DFT (PBEsol) predicts that fluorine substituting for carbon (site 2 of 2) in Ta<sub>4</sub>AlC<sub>3</sub> MAX phase (4.17% F substitution) has a N(E) within ~0.4 eV of E<sub>F</sub> of 0.318 states/eV per atom.

MS-PBEl gives gold substituting for magnesium in Mg<sub>2</sub>Pt<sub>9</sub>Ag (P4/mmm) (on 1 of 8 sublattice sites) a N(E) within ~0.4 eV of E<sub>F</sub> of 0.766 states/eV per atom.